DFT results

[PBEsol on HSE06 geometries] beta-Si3N4 (P63/m, hexagonal), point defect N(i), charge 0, spin 1/2, about Cs symmetry, nucleus: N with 3 Si at 1.71 to 1.74 Å, 2.73 Å from the atom with the most spin, mean of 2 alike: ¹⁴N isotropic hyperfine coupling constant = 5.86 MHz, nitrogen-14 anisotropic hyperfine parameter (A∥ − a)/2 = 0.83 MHz, e²Qq/h (¹⁴N) = -2.01 MHz, spin density integrated over the atom's Voronoi cell = 0.015 electrons